Calculated properties

r2SCAN run on Cu4TiSiSe2Te4 (Cm) (remark: doubtful: the cell and its end members may not have kept one structure) finished: mixing enthalpy with respect to Cmc21 Cu2TiSeTe2 and Cmc21 Cu2SiSeTe2 = 62.77 meV atom⁻¹